Simulation summary

When the recoil ejection of Si from the surface of bare Si(111), with adatoms and rest atoms (2×2) (kick along the outward normal to the Si atom, which has 4 Si-Si bonds to the surface and is outermost, 1.54 nm² cell at 0 K) is calculated with PBEsol on r2SCAN geometries (remark: the same calculation in r2SCAN missed its lab check on differences between elements' cohesive energies), the frozen-atom removal energy (to take neutral Si far away with every atom frozen) is 6.43 eV.
We ran r2SCAN ΔSCF on an O atom (neighbours Ga at 1.81 Å (which has 4 O), Ga at 1.89 Å (5 O), Ga at 1.94 Å (5 O)) in a-Ga$_2$O$_3$ (defect-free, melt-quenched sample 5) (remark: not checked against measurements; a learned potential made the glass) and found that its core-level O 1s binding-energy shift (relative to its element's mean in the defect-free film) is -0.71 eV.
When Pt on Ta's site in TaN (P-6m2) is calculated with r2SCAN, the Bader charge of Pt is -0.21 e, the magnetic moment of Pt is 0 μB, the relaxation volume is 2.0 Å³, the shortest Pt-N distance is 2.24 Å and the shortest Pt-Ta distance is 2.63 Å.
We ran rev-vdW-DF2 on SiHCl$_3$ adsorbed on a MnP-type RhSi(011) slab (axes b < a < c), Si-terminated and precovered with 12.6 Si per nm² (surface cell area 1.58 nm²) (remark: the search may have missed a lower arrangement of the layer) and found that its longest Cl-Si bond length within the adsorbate is 2.05 Å and its Si-H bond length within the adsorbate is 1.48 Å.
When an O atom (bonded to C and Hf; one of 2 alike) of intact adsorbed Hf(OtBu)4 on Ru(0001)-p(2×2)-O (θ = 1/4, hcp sites) (θ = 0.57 nm⁻²) is calculated with RPBE ΔSCF on r2SCAN+rVV10 geometries (remark: its lab check passed, but had no case like this; a bond of the surface opens), the core-level O 1s binding energy (from the Fermi level, calibrated to one measured line) is 530.48 eV.
When a free-standing 0.95 nm diameter [001] nanowire of TiSi2 (Cmcm) (18 atoms per repeat, as Ti6Si12) is calculated with r2SCAN (remark: magnetic here, unlike the bulk, perhaps spuriously; its moments gain little, and may vanish with more k-points), the largest atomic magnetic moment is 0.12 μB, the lowest atomic magnetic moment (negative if opposed to the largest) is -0.12 μB and the net sum of the atomic magnetic moments (per 18-atom cell) is 0.00 μB.
When the dissociation of adsorbed NH$_3$ into adsorbed NH$_2$ and H on Mo(321) with 2.4 preadsorbed Cp ligands per nm² (surface cell area 1.67 nm²) is calculated with harmonic transition-state theory on r2SCAN+rVV10//rev-vdW-DF2 (remark: the same calculation in rev-vdW-DF2 missed its lab check on clean surfaces' barriers; the layer has a lower arrangement that the search missed), the log10 of the forward rate constant in s⁻¹ (200 °C) is 7.1, the log10 of the forward rate constant in s⁻¹ (300 °C) is 8.1 and the log10 of the forward rate constant in s⁻¹ (400 °C) is 8.8.
When amorphous Co$_2$Si (a-Co$_2$Si) (melt-quenched, spin-polarised run started ferromagnetic) is calculated with PBEsol (remark: a learned potential made the glass), the mean size of an atom's magnetic moment is 0.38 μB and the largest size of an atom's magnetic moment is 1.46 μB.
We ran r2SCAN on Hf migration by the vacancy mechanism in Re (P63/mmc) (on Re's site, paired with a vacancy of Re) and found that its Bader charge of Hf (in the lowest state) is 1.49 e, its magnetic moment of Hf (in the lowest state) is 0 μB, its relaxation volume (in the lowest state) is 0.7 Å³ and its shortest Hf-Re distance (in the lowest state) is 2.68 Å.
We ran HSE06 on a substitutional Sb impurity at the Hf site in HfSiO$_4$ (I4$_1$/amd, no. 141) (charge 0, spin 1/2, about D2d symmetry, nucleus: O with 1 Si at 1.62 Å and 2 Hf at 2.11 to 2.27 Å, 4.54 Å from the atom with the most spin, mean of 4 alike) (remark: this charge is never the stable one) and found that its isotropic ¹⁷O hyperfine coupling a is -7.05 MHz, its axial ¹⁷O hyperfine coupling b (A∥ = a + 2b) is -1.84 MHz, its net spin on the atom (in its Voronoi cell) is 0.010 electrons, its net s spin on the atom (in its PAW sphere) is 0.001 electrons and its net p spin on the atom (in its PAW sphere) is 0.008 electrons.
We ran r2SCAN + one-dimensional multiphonon theory with HSE06 coupling on a substitutional Fe impurity at the Si site in 3C-SiC (spin-polarized, total moment 3 μB at charge state +1 and 4 μB at charge state 0) (remark: a lower electronic state was found; from an extrapolated curve; other routes probably dominate; such values missed their lab check badly, and real capture can be far faster) and found that its direct multiphonon capture cross-section at 300 K (electron capture at charge +1) is 1.5e-18 cm².
We ran HSE06 on a substitutional Re impurity at the Ga site in InGaZnO$_4$ (P2/m, no. 10) (Ga and Zn ordered in rows, charge +2, spin 1, about Cs symmetry, nucleus: In with 6 O at 2.13 to 2.25 Å, 3.69 Å from the atom with the most spin, mean of 2 alike) (remark: the isotropic part lacks core polarization) and found that its principal ¹¹⁵In hyperfine value (smallest in size) is 26.7 MHz, its principal ¹¹⁵In hyperfine value (middle in size) is 27.0 MHz and its principal ¹¹⁵In hyperfine value (largest in size) is 33.0 MHz.
We ran a mean-field microkinetic model on optB88-vdW//rev-vdW-DF2 (worse than guessing on published processes) on thermal atomic layer deposition of Co on Co(0001) using Co$_2$(CO)$_8$, O$_2$ and NH$_3$, pulsed in that order (doses: 10 Pa for 2 s then 100 Pa for 10 s then 100 Pa for 10 s, with 5 s purges) (remark: this model missed its lab check; the model has no sink for the precursor's carbon, so any that stays limits growth; no sign that the precursor is stable) and found that its highest temperature of the ALD window (scanned from 50 to 400 °C) is 50 °C.
When the etch step (*O)2SiF(OH) + HF(g) + NH3(g) → (*O)2SiF2 + H2O(g) + NH3(g) (HF replacing OH, with NH3 as the proton's relay) on α-quartz SiO$_2$(0001) with a geminal silanol density of 9.7 nm⁻² (1.44 nm² surface cell) is calculated with HSE06-D3(BJ)//r2SCAN+rVV10 (remark: r2SCAN+rVV10 missed its lab check on barriers; a higher saddle may lie on the way; a proton is already shared or passed in the adsorbed state; the saddle covers only a later part of the step; the saddle may be that of another motion), the activation barrier (from the adsorbed state) is 0.76 eV.
We ran HSE06 ΔSCF on r2SCAN geometries on the O atom (of those within 4 Å) whose 1s level changes most at an O vacancy (charge +2) in a-GaZnO (Ga:Zn = 5:1) (remark: not checked against measurements; a learned potential made the glass; some sites include a lasting rearrangement of the glass) and found that its scatter (1σ) of the core-level O 1s binding-energy shift (over 35 sites) is 0.50 eV.
When SiH$_2$I$_2$ on CoSi(100), Co/Si-terminated, precovered with EtCp at 1.9 nm⁻² (surface cell area 1.56 nm²) is calculated with rev-vdW-DF2 (remark: this method missed its lab check on clean surfaces; it may split as it lands), the adsorption energy (negative if bound) is -2.36 eV.